| crystal | symmetry | case | method | result |
|---|---|---|---|---|
| alpha-magnesium sulfate | - | uniaxially strained by +1.6% along [010] | PBEsol | energy relative to the unstrained structure 0.796 meV per atom; σ_uniaxial (tensile > 0) 1.858 GPa |
| MoReTe4 | P-6m2 | at 1 GPa | rev-vdW-DF2 | cell length a 3.563 Å; lattice constant c 13.54 Å; density ρ 8.839 g/cm^3; average nearest-neighbor distance 2.714 Å; minimum distance from Te to its nearest neighbors 2.693 Å; first-shell Te bond distance (max.) 2.734 Å |
| monoclinic PtAuSn6Bi2 | C2, #5 | - | PBEsol | E_form -0.18 eV/atom |
| orthorhombic Ga3PAs2 | Pmm2, #25 | +3% equibiaxial strain in (100), other strain components zero | HSE06@PBE | calculated E_g^dir 1.081 eV |